Q: What does GGA-PBEsol give for Cu₂CdSiS₂Te₂ in Fmm2, no. 42 (under 2 GPa)?
A: The volume per atom is 22 Å³ per atom.